First-principles data

a-SiO₂ with a surface OH coverage of 4.1 per nm², tetrakis(dimethylamido)zirconium adsorbed on a full inhibitor layer of (dimethylamino)trimethylsilane (bound by SiMe3(NMe2) + H* → SiC3H9* + C2H7N; 2.8 per nm²), less one molecule per cell,, 1.45 nm² surface unit cell, gas-phase pressure of 10 Pa by transition-state theory on HSE06-D3(BJ)//r²SCAN+rVV10 (remark: not checked against measurements; one patch of a glass that a learned potential made; the slab has a lower form; with estimated vibrations) => log10(θ) at adsorption-desorption equilibrium for the intact molecule, 250 °C, reactions ignored -7.8